DFT results

[LDA on r²SCAN+rVV10 geometries] free-standing (001) slab of polar orthorhombic (Pca21) HfO₂ with 8 cation layers, polar axis ∥ c, H₂O coverage of 2 per 26 Å² cell on each face, face signs from as-cut P (remark: not checked against measurements): relative energy of the parent bulk polymorph, referenced to bulk monoclinic P21/c = 48.6 meV per cation
[PBEsol on r²SCAN+rVV10 geometries] free-standing (111) slab of polar orthorhombic (Pca21) ZrO₂ with 5 cation layers, P along c, 2 F⁻ adsorbed on the P+ surface and 2 F substituting for O on the P− surface per 46 Å² (remark: not checked against measurements): relative energy of the parent bulk polymorph, referenced to bulk monoclinic P21/c = 52.3 meV per cation, difference in vacuum energy level, positively poled face minus negatively poled face = 0.01 eV
[LDA on r²SCAN+rVV10 geometries] T-phase (P42/nmc) Hf₀.₅Zr₀.₅O₂ (110) film with 6 layers of metal ions and vacuum on both sides, indexed on a 3.6 × 3.6 × 5.2 Å cell, Hf and Zr in alternate planes, 2×1 cell, bare, held to its symmetry (remark: not checked against measurements): relative energy of the parent bulk polymorph, referenced to bulk monoclinic P21/c = 84.7 meV per cation